Simulation summary

At the r²SCAN+rVV10 level, the band of the Si-O stretch of OH bonded to Hf and Si (mixed with the torsion of OH bonded to Si; 2 modes per cell) at the reacting site before the step Hf-O-H* + Ti(OMe)4 → Hf-O-Ti(OMe)3* + MeOH (earlier: HfCl4 binds at O-H and loses Cl as HCl, then H2O replaces the grafted group's Cl with OH, releasing HCl (three times)) on α-cristobalite SiO2(101) surface with 4.9 single silanol groups per nm² (1.6 nm² cell) shows an average length of the stretching bonds of 1.668 Å, a Cartesian spring constant between the bonded atoms along the internuclear axis of 19.9 eV/Å² and a contribution of the assigned motion to the band of 48 %. At the r²SCAN+rVV10 level, the band of the symmetric C-H stretch of CH3 bonded to Al (one mode per cell) at the reacting site after the step O-H* + AlMe3 → O-AlMe2* + CH4 on hydroxylated monoclinic HfO2(-111), with 2.3 terminal OH and 2.3 bridging OH per nm² (1.3 nm² cell) (remark: the product may have lower forms) shows an average length of the stretching bonds of 1.097 Å and a Cartesian spring constant between the bonded atoms along the internuclear axis of 29.5 eV/Å². According to rev-vdW-DF2, the band of the Si-H stretch of SiH bonded to three Si (one mode per cell) at the reacting site after the step SiH2Cl2(g) → SiH2Cl* + Cl* (at two neighbouring top atoms (bare Si and bare Si)) on Si(111) covered with hydrogen except at the reacting site (1.2 nm² cell) (remark: the product may have lower forms) has an average length of the stretching bonds of 1.503 Å. At the DFT-PBEsol level, the band of the symmetric C-H stretch of CH3 bonded to C (2 modes per cell) at the reacting site after the step ZnEt2 → ZnEt* + Et* on clean (0001) surface of ruthenium (1.0 nm² cell) (remark: the product may have lower forms) shows an average length of the stretching bonds of 1.106 Å. According to rev-vdW-DF2, the band of the antisymmetric Ti-N stretch of N bonded to Mo and three Ti (mixed with the antisymmetric Ti-N stretch of NH bonded to three Ti; Mo-Cl stretch of Cl bonded to Mo; one mode per cell) at the reacting site after the step N-H* + MoO2Cl2 → N-MoO2Cl* + HCl on TiN(111) with a full layer of NH in place of the next N layer (0.9 nm² cell) (remark: an idealized termination; the product may have lower forms) has an average length of the stretching bonds of 2.113 Å. According to rev-vdW-DF2, the band of the O-H stretch of weakly hydrogen-bonded OH bonded to two Zr (2 modes per cell) at the reacting site after the step O-H* + HfCl4 → O-HfCl3* + HCl on hydroxylated m-ZrO2(001) (7.5 μ-OH per nm²) (1.1 nm² cell) (remark: the product may have lower forms) has an average length of the stretching bonds of 0.976 Å. At the r²SCAN+rVV10 level, the band of the antisymmetric C-H stretch of CH3 bonded to Ir (2 modes per cell) at the reacting site after the step SiMe3* → SiMe2* + Me* (earlier: SiMe3(NMe2) dissociates at its bond to NMe2) on clean (111) surface of iridium (1.0 nm² cell) (remark: the product may have lower forms) shows an average length of the stretching bonds of 1.093 Å and a Cartesian spring constant between the bonded atoms along the internuclear axis of 30.1 eV/Å². At the r²SCAN+rVV10 level, the band of the symmetric Si-C stretch of CH3 bonded to Si (one mode per cell) at the reacting site before the step O-SiMe3* + AlMe3 → O-AlMe2* + SiMe4 (earlier: SiMe3(NMe2) binds at O-H and loses NMe2 as HNMe2) on hydroxylated α-Al2O3(0001) with a bridging OH density of 15.3 nm⁻² (1.4 nm² cell) shows an average length of the stretching bonds of 1.882 Å, a Cartesian spring constant between the bonded atoms along the internuclear axis of 13.7 eV/Å² and a contribution of the assigned motion to the band of 61 %. At the rev-vdW-DF2 level, the band of the Si-N stretch of NH2 bonded to Hf and Si (mixed with the Si-N stretch of NH bonded to Hf and Si; symmetric Si-N stretch of N bonded to Hf and two Si; the higher in wavenumber of 2 such; 2 modes per cell) at the reacting site after the step N-H* + N-HfCl3* → (N)2HfCl2* + HCl (earlier: HfCl4 binds at N-H and loses Cl as HCl) on NH2/NH-terminated β-Si3N4(0001) (6.0 NH2 nm⁻², 6.0 NH nm⁻²) (1.5 nm² cell) (remark: the product may have lower forms) shows an average length of the stretching bonds of 1.763 Å. According to DFT-PBEsol, the band of the symmetric C-H stretch of CH3 bonded to C (2 modes per cell) at the reacting site before the step O-SiH2(NEt2)* + H2O → O-SiH2(OH)* + HNEt2 (earlier: SiH2(NEt2)2 binds at O-H and loses NEt2 as HNEt2) on amorphous InGaZnO4 with 6.9 OH per nm² (1.2 nm² cell) (remark: one small patch, and a learned potential made the glass) has an average length of the stretching bonds of 1.103 Å. At the r²SCAN+rVV10 level, the band of the Mo-C stretch of C bonded to three Mo, O and W (the lower in wavenumber of 2 such; one mode per cell) at the reacting site after the step W(CO)6 → W(CO)5* + CO* on bare Mo(110) (1.1 nm² cell) (remark: the product may have lower forms) shows an average length of the stretching bonds of 2.279 Å, a Cartesian spring constant between the bonded atoms along the internuclear axis of 3.6 eV/Å² and a contribution of the assigned motion to the band of 33 %. According to r²SCAN+rVV10, the band of the O-H stretch of hydrogen-bonded OH bonded to Si (9 modes per cell) at the reacting site before the step O-H* + MoO2Cl2 → O-MoO2Cl* + HCl on OH-functionalized 4H-SiC(0001) with one group per top-layer Si atom (1.0 nm² cell) (remark: an idealized termination) has an average length of the stretching bonds of 0.971 Å, a Cartesian spring constant between the bonded atoms along the internuclear axis of 45.4 eV/Å² and a H-bond length d(H···O) of 2.14 Å. According to rev-vdW-DF2, the band of the Al-N stretch of NH3 bonded to Al (mixed with the motion of the slab's own bonds; wag of NH2 bonded to Al; 5 modes per cell) on AlN(0001) with three NH2 and one NH3 per four surface Al atoms (one adsorbate on each) (1.0 nm² cell) (remark: the slab has an unscreened polarization field) has an average length of the stretching bonds of 1.943 Å. At the r²SCAN+rVV10 level, the band of the symmetric N-H stretch of NH2 bonded to N and Rh (one mode per cell) at the reacting site after the step N2H4 → NHNH2* + H* (N2H4 dissociates at a bond to H) on bare Rh(111) (1.0 nm² cell) (remark: the product may have lower forms) shows an average length of the stretching bonds of 1.020 Å and a Cartesian spring constant between the bonded atoms along the internuclear axis of 38.6 eV/Å². According to rev-vdW-DF2, the band of the C-H stretch of CH3 bonded to N (the higher in wavenumber of 2 such; 2 modes per cell) at the reacting site after the step SiMe3(NMe2) → SiMe3* + NMe2* on p(2×2) buckled-dimer reconstruction of clean Ge(100) (1.3 nm² cell) (remark: the product may have lower forms) has an average length of the stretching bonds of 1.108 Å. According to rev-vdW-DF2, the band of the O-H stretch of OH bonded to Ga (the higher in wavenumber of 2 such; one mode per cell) at the reacting site after the step O-H* + SiMe3(NMe2) → O-SiMe3* + HNMe2 on GaAs(110) surface with each top-layer Ga capped by one OH and each top-layer As by one H (1.4 nm² cell) (remark: the product may have lower forms) has an average length of the stretching bonds of 0.974 Å. According to DFT-PBEsol, the band of the Al-Cl stretch of Cl bonded to Al (one mode per cell) at the reacting site after the step MoCl5 → MoCl4* + Cl* on clean (111) surface of aluminum (1.1 nm² cell) (remark: the product may have lower forms) has an average length of the stretching bonds of 2.177 Å.